r2SCAN+rVV10 predicts that MgPtSe₂ [Immm] has a shortest contact between layers of 3.69 Å.
r2SCAN+rVV10 predicts that BiGaTe [Pm] has a shortest contact between layers of 4.04 Å.
r2SCAN+rVV10 gives Ge4Se9 [Pca21] a shortest contact between layers of 3.38 Å.
r2SCAN+rVV10 gives Eu₂TeBr₂ [R3̄m] a shortest contact between layers of 3.96 Å.
r2SCAN+rVV10 predicts that Eu₂GeI₆ [P3̄1m] has a shortest contact between layers of 4.21 Å.
r2SCAN+rVV10 gives CrSbSe3 [P21/m] a shortest contact between layers of 3.82 Å.
r2SCAN+rVV10 predicts that Au₂P₂Se₆ [C2/m] has a shortest contact between layers of 3.61 Å.
r2SCAN+rVV10 predicts that TaVTe₃ [C2/m] has a shortest contact between layers of 3.87 Å.